1. interstitial H near the interface of SiO2 on relaxed Si0.75Ge0.25(001), 8.6 Å into the Si0.75Ge0.25 from interface 1, bonded to 2 Si at charge +1, bonded to 1 Si at charge -1: r²SCAN (remark: one site in one model; shallow levels aren't counted; its depth differs with its charge) stable charge state q at E_F = E_V (Si0.75Ge0.25) 1 e, thermodynamically stable charge state at E_F = E_CBM in Si0.75Ge0.25 -1 e
2. O vacancy with added N near the interface of HfO2/SiO2 on Si0.75Ge0.25(001) strained to Si, 0.1 Å into the amorphous SiO2 from interface 1, the upper (001) face of Si0.75Ge0.25 against SiO2: HSE06 (remark: one site in one model; shallow levels aren't counted) stable charge state q at E_F = E_V (Si0.75Ge0.25) 0.00 e, thermodynamically stable charge state at E_F = E_CBM in Si0.75Ge0.25 -1 e
3. interstitial H near the interface of pseudomorphic Si on Si0.75Ge0.25(001), 6.8 Å into the Si from interface 1, bonded to 2 Si at charge +1, bonded to 1 Si at charge -1: r²SCAN (remark: one site in one model; shallow levels aren't counted; its depth differs with its charge) stable charge state q at E_F = E_V (Si0.75Ge0.25) 1 e, thermodynamically stable charge state at E_F = E_CBM in Si0.75Ge0.25 -1 e